C₆H₆IN (P2₁/m) by DFT-LDA (remark: doubtful: it includes the strain energy of another functional's geometry) → E_f -0.06 eV/atom
CrRuIr2 (P4/mmm) by DFT (r2SCAN) (remark: doubtful) → E_f -0.16 eV/atom
MgZnGaAl₂ (I4mm) by DFT (PBEsol) → E_f -0.05 eV/atom
CrCo₇ (P-6m2) by DFT-LDA (remark: doubtful) → E_f -0.01 eV/atom
Y₃CuSe₆ (P-1) by N12 → E_f -1.21 eV/atom
Cd₄SnSe₅ (I-4) by MACE-MPA-0 (machine-learned potential) → E_f -0.53 eV/atom
SrNbS₃ (Pm-3m) by BLYP → E_f -1.37 eV/atom
ordered Zn₀.₅Cd₀.₅S₀.₅Te₀.₂₅Se₀.₂₅ (P4/mmm) by PET-MAD-S 1.6 (machine-learned potential) → E_f -0.45 eV/atom
Ba₂AuP (R3m) by RPA@r2SCAN → E_f -0.98 eV/atom
PbSnS₂ (Amm2) by PET-OMAD-S (machine-learned potential) (remark: doubtful: it includes the strain energy of another functional's geometry) → E_f -0.51 eV/atom
Bi₆Se₄S₂Te₃ (C2/m) by PET-MAD-S 1.6+D3(BJ) (machine-learned potential) → E_f -0.37 eV/atom
Ti₃MoRu₂ (P4/mmm) by hybrid DFT (HSE06) (remark: doubtful: it includes the strain energy of another functional's geometry) → E_f -0.67 eV/atom
ordered BaSi₀.₂₅Ge₀.₇₅ (Cm) by DFT (PBEsol) → E_f -0.62 eV/atom
LiCuIn₂Se₄ (I-42m) by DFT (PBEsol) → E_f -0.62 eV/atom
ordered BaMg₀.₅Zn₀.₅As₂ (I-4m2) by PET-MAD-S 1.6 (machine-learned potential) → E_f -0.95 eV/atom
MgLa₂CoCd (P4/mmm) by AM05 → E_f -0.08 eV/atom